Computed values

We ran HSE06 hybrid DFT on gallium substituting for germanium adjacent to gallium substituting for germanium in rutile germanium dioxide in P42/mnm (in its lowest form at each charge) (remark: the pair may not be bound; not checked against measurements) and found that its lowest principal value of the elastic dipole (positive if it expands the crystal) (charge -2, Fermi level at the valence band top) is 10.3 eV, its middle principal value of the elastic dipole (positive if it expands the crystal) (charge -2, Fermi level at the valence band top) is 10.9 eV and its highest principal value of the elastic dipole (positive if it expands the crystal) (charge -2, Fermi level at the valence band top) is 13.5 eV.

We ran r2SCAN+rVV10 on the band of the antisymmetric C-H stretch of CH3 bonded to Si (6 modes per cell) at the reacting site before the step O-SiMe3* + SiH(NMe2)3 → O-SiH(NMe2)2* + SiMe3(NMe2) (earlier: SiMe3(NMe2) binds at O-H and loses NMe2 as HNMe2) on α-cristobalite SiO2(101) surface with 4.9 single silanol groups per nm² (1.6 nm² cell) (remark: such values missed their lab check in r2SCAN+rVV10) and found that its harmonic wavenumber (intensity-weighted mean) is 3094 cm-1, its anharmonic wavenumber (Morse estimate) is 2968 cm-1 and its harmonic wavenumber with D in place of H is 2288 cm-1.

We ran PBEsol on HSE06 geometries on interstitial Au in wurtzite GaN in P63mc (charge +2, spin 1/2, about Cs symmetry, nucleus: Au with 2 N at 1.90 to 2.08 Å and 2 Ga at 2.33 to 2.42 Å, part of the defect, 1.9 Å from the atom with the most spin) (remark: transition-metal guests' couplings missed their lab check; the orbital term is left out, and may be large) and found that its isotropic ¹⁹⁷Au hyperfine coupling a is -54.2 MHz and its axial ¹⁹⁷Au hyperfine coupling b (A∥ = a + 2b) is -6.11 MHz.

We ran HSE06 ΔSCF on r2SCAN+rVV10 geometries on an O atom (bonded to C and Si, and to 2 Hf of the surface) of intact adsorbed Si(OEt)4 on bare monoclinic HfO2(001) (coverage 0.95 per nm²) (remark: not checked against measurements; the surface is metastable, as it has a lower form; partly dissociated, with a bond stretched by over 18%; at best metastable, as a reacted form is lower) and found that its core-level O 1s binding-energy shift (relative to O bonded to C and Si in gaseous Si(OEt)4) is 0.07 eV.

When boron substituting for beryllium in wurtzite beryllium oxide (net spin 1 μB at charge -2 and 0 μB at charge -3, in a metastable form at charge -2) is calculated with HSE06 hybrid DFT (remark: one charge is never the lowest (negative U); one vibration describes it poorly; such values missed their lab check), the Huang Rhys factor (charge -2, from the geometry of charge -3) is 34, the effective phonon energy (charge -2, along the -2/-3 configuration coordinate) is 66 meV, the Huang Rhys factor (charge -3, from the geometry of charge -2) is 32, the effective phonon energy (charge -3, along the -2/-3 configuration coordinate) is 72 meV and the emission width at 0 K (hole capture at charge -3) is 0.72 eV.

We ran r2SCAN ΔSCF on r2SCAN+rVV10 geometries on a Br atom (bonded to Si, and to Rh of the surface; one of 3 alike) of intact adsorbed SiBr4 on uncovered (111) face of rhodium (coverage 1.01 per nm²) (remark: its lab check passed, but had no case like this; at best metastable, as a reacted form is lower) and found that its core-level Br 3d5/2 binding energy (from the Fermi level, calibrated to one measured line) is 70.30 eV.

We ran PBEsol + Kubo-Greenwood on randomly distributed W_Mo substitutional defects in cubic Mo (molybdenum) in Im-3m (25.0 per 100 lattice sites, atoms at rest, averaged over directions) (remark: the extrapolation to zero broadening is over 20% unsure; spin-orbit coupling, which is left out, would probably raise it) and found that its residual resistivity is 1.1 μΩ cm and its residual resistivity per defect concentration is 0.044 μΩ cm per % of sites.

When fluorine substituting for oxygen adjacent to a vacant oxygen site in theta-alumina (charge 0, spin 1/2, on the O site with 3 Al at a mean 1.83 Å and the O site with 3 Al at a mean 1.79 Å, about C1 symmetry, nucleus: Al with 2 O at 1.82 to 1.85 Å and 1 Al at 2.46 Å, with the most spin) is calculated with r2SCAN on HSE06 geometries, the quadrupole coupling eQVzz/h of ²⁷Al is 21.4 MHz and the net spin on the atom (in its Voronoi cell) is 0.270 electrons.

We ran HSE06 on r2SCAN geometries on an In atom (bonded to 6 O at 2.05 to 2.44 Å) in a-In-Ga-O (cation ratio In:Ga = 1:1) (defect-free, quenched sample 6) (remark: such values missed their lab check, which had only other elements; a learned potential made the glass) and found that its quadrupole coupling C_Q of ¹¹⁵In is 352 MHz.

When a Ga atom (bonded to 4 O; 2.50 Å from the defect) at interstitial H (charge +1; as a hydroxyl; nearest metals Ga at 2.5 Å, Ga at 2.5 Å, Ga at 2.7 Å, Ga at 2.9 Å and Ga at 3.1 Å) in amorphous Ga2O3 is calculated with HSE06 on r2SCAN geometries (remark: such values missed their lab check; a learned potential made the glass), the quadrupole coupling C_Q of ⁷¹Ga is 21.2 MHz.

We ran r2SCAN + T-matrix and Boltzmann transport on V_Zn in ZnSe (zinc selenide) (charge -2, no free-carrier scattering, 1e20 defects/cm³) (remark: this method missed its lab check on dopants that give free carriers; the defect's scattering is probably a little low; a lower structure may have been missed; this charge state may not be the stable one) and found that its reduction of the lattice thermal conductivity at 300 K is 38 % and its added thermal resistivity at 300 K is 34 m K/kW.

We ran rev-vdW-DF2 on Ru(acac)3 adsorbed on Ru(0001) precovered with 5.7 CO per nm² (1.59 nm² cell, acac: acetylacetonate) and found that its C-H bond length within the adsorbate is 1.15 Å.

When magnesium substituting for gallium adjacent to nitrogen substituting for phosphorus in GaP (gallium phosphide) (in its lowest form at each charge) is calculated with DD-r2SCAN (remark: not checked against measurements), the relaxation volume (charge -1, Fermi level at the valence band top) is -15.9 Å³, the relaxation volume (charge -1, Fermi level at the conduction band bottom) is -13.0 Å³, the slope of the formation energy with tensile biaxial strain in the (001) plane (charge -1, Fermi level at the valence band top) is 103 meV/%, the slope of the formation energy with tensile strain under uniaxial stress along [110] (charge -1, Fermi level at the valence band top, minimum over orientations) is 41 meV/% and the slope of the formation energy with tensile strain under uniaxial stress along [110] (charge -1, Fermi level at the valence band top, maximum over orientations) is 60 meV/%.

When an ordered monolayer of the thiol C18H38S (R-SH → RS* + ½ H2, R = octadecyl) on clean W(110) single-crystal surface (3.54 molecules per nm², 1 per cell) is calculated with rev-vdW-DF2, the number of gauche bonds in the tails is 0 per cell, the mean number of bonds to the surface is 4 per molecule and the mean bond length from the molecule's S to the surface's W is 2.63 Å.

We ran r2SCAN meta-GGA on an O atom (bonded to 1 In and 3 Zn; 3.01 Å from the defect) at an O vacancy holding two H (charge +2; as one H on metal and a hydroxyl; the missing O was bonded to 2 In and 2 Zn; nearest metals Zn at 1.9 Å, Zn at 1.9 Å, In at 2.6 Å, In at 2.9 Å and Zn at 3.3 Å) in a-In-Zn-O (cation ratio In:Zn = 1:5) (remark: such values missed their lab check; a learned potential made the glass) and found that its quadrupole coupling C_Q of ¹⁷O is -2.90 MHz and its field-gradient asymmetry η is 0.46.

When an In atom (with a share of the trapped electrons; neighbours O at 2.13, 2.24, 2.25 and 2.31 Å; nearest metal Ga at 2.78 Å; 2.2 Å from the defect) at an O vacancy (charge 0; the missing O was bonded to 3 Ga; nearest metals Ga at 1.5 Å, In at 2.2 Å, Ga at 2.8 Å, Ga at 2.9 Å and Ga at 3.4 Å) in a-In-Ga-O (cation ratio In:Ga = 1:2) is calculated with HSE06 on r2SCAN geometries (remark: such values missed their lab check, which had only other elements; a learned potential made the glass), the quadrupole coupling C_Q of ¹¹⁵In is -213 MHz and the field-gradient asymmetry η is 0.66.